DFT results

Ni2Se [Cmcm], +1% uniaxial strain along [001]
functional: r2SCAN+rVV10
electronic density of states near the Fermi level (within about 0.2 eV): 1.044 states/eV per atom
energy difference ΔE with respect to the unstrained lattice: 0.439 meV/atom
σ_uniaxial (tensile > 0): 0.970 GPa

CrB-type YGe
functional: r²SCAN
electronic density of states near the Fermi level (within about 0.2 eV): 0.464 states/eV per atom
average vF: 5.108 10⁵ m/s
shear modulus (VRH average): 58.14 GPa
modulus of elasticity (Hill average): 141.8 GPa
Poisson's ratio (Voigt–Reuss–Hill average): 0.220
longitudinal sound velocity vl (polycrystalline): 5.238 km/s

GaInPSb [#47], in the InGaAsSb lattice
functional: PBEsol
electronic density of states near the Fermi level (within about 0.2 eV): 0.501 states/eV per atom
average vF: 6.947 10⁵ m/s

HfZrTi2Mn2Ru2 [P-4m2]
functional: WC
electronic density of states near the Fermi level (within about 0.2 eV): 0.809 states/eV per atom
highest spin magnetic moment among all atomic sites: 0.410 Bohr magnetons

Co2ZrP2 [#139]
functional: LDA (VWN)
electronic density of states near the Fermi level (within about 0.2 eV): 0.655 states/eV per atom
spin polarization near EF: 0.03 %
highest spin magnetic moment among all atomic sites: 0.364 Bohr magnetons

In3Ti5 [#65], in the Ti5Mg3 lattice
functional: r²SCAN
electronic density of states near the Fermi level (within about 0.2 eV): 1.048 states/eV per atom
shear modulus (VRH average): 56.17 GPa
modulus of elasticity (Hill average): 144.0 GPa
Poisson's ratio (Voigt–Reuss–Hill average): 0.282
longitudinal sound velocity vl (polycrystalline): 5.309 km/s
aggregate shear-wave velocity VS: 2.926 km/s

Co3N2 [I4/mmm]
functional: OFR2
electronic density of states near the Fermi level (within about 0.2 eV): 0.295 states/eV per atom
spin polarization near EF: -36.32 %
highest spin magnetic moment among all atomic sites: 1.008 Bohr magnetons

MoV5Si2 [#115]
functional: PBEsol
electronic density of states near the Fermi level (within about 0.2 eV): 1.236 states/eV per atom

PbHgEu [#186]
functional: HISS
electronic density of states near the Fermi level (within about 0.2 eV): 0.086 states/eV per atom
spin polarization near EF: 50.42 %
highest spin magnetic moment among all atomic sites: 7.002 Bohr magnetons

VC [P63/mmc], started as NiAs type
functional: HSE06
electronic density of states near the Fermi level (within about 0.2 eV): 0.376 states/eV per atom
average vF: 5.812 10⁵ m/s

Ga3Co4Mo [#123]
functional: r²SCAN
electronic density of states near the Fermi level (within about 0.2 eV): 0.591 states/eV per atom
shear modulus (VRH average): 102.5 GPa
modulus of elasticity (Hill average): 266.6 GPa
C11: 343.9 GPa
C12: 142.8 GPa
C13: 188.9 GPa

GaIn4Au3Ba2 [#115], (100)-plane biaxial strain: -1.5%, cell clamped out of plane
functional: r²SCAN
electronic density of states near the Fermi level (within about 0.2 eV): 0.490 states/eV per atom
mean biaxial stress (tension positive): -2.225 GPa